[r2SCAN meta-GGA] an O vacancy holding one H in amorphous In-Mg-Zn oxide (In:Mg:Zn = 3:1:2), charge 0, with H bonded to Zn at 1.61 Å, Zn at 1.89 Å, Mg at 2.21 Å, and 2.33 Å from the nearest O (remark: a learned potential made the glass): Bader atomic charge of H = -0.51 e